{"formula": "GaGeO₆V", "sg": "C2, No. 5", "xc": "DD-r2SCANH with spin-orbit coupling", "calculated band gap [eV]": 7.04}
{"formula": "I₄Li₂Mg", "sg": "I-42m, No. 121", "xc": "DD-r2SCANH with spin-orbit coupling", "calculated band gap [eV]": 6.01}
{"formula": "O₆SrV₂", "sg": "C2/m, No. 12", "xc": "DD-r2SCANH with spin-orbit coupling", "calculated band gap [eV]": 5.73}
{"formula": "F₄ORb₃Sc", "sg": "Immm, No. 71", "xc": "r²SCAN", "calculated band gap [eV]": 3.76}
{"formula": "RbAlTiO4", "sg": "P21", "xc": "GW (G0W0 from r2SCAN)", "calculated band gap [eV]": 7.02}
{"formula": "GaSSi", "sg": "P-3m1, No. 164", "xc": "HSE", "calculated band gap [eV]": 1.74}
{"formula": "K2Pb2O3", "sg": "R32", "xc": "an optimally tuned hybrid with spin-orbit coupling", "calculated band gap [eV]": 2.65}
{"formula": "BaP₂Zn₂", "sg": "P-3m1, No. 164", "xc": "HSE", "calculated band gap [eV]": 1.21}
{"formula": "Ti2Cu2SiP", "sg": "Pmc21", "xc": "r²SCAN", "calculated band gap [eV]": 0.00}
{"formula": "C₄H₂N₂", "sg": "P-1, No. 2", "xc": "HSE06+D3", "calculated band gap [eV]": 3.81}
{"formula": "P₂Se₆Sr₂", "sg": "P2₁/c, No. 14", "xc": "HSE", "calculated band gap [eV]": 3.18}
{"formula": "CCl₂Lu₂", "sg": "P3m1, No. 156", "xc": "r2SCAN+rVV10", "calculated band gap [eV]": 1.26}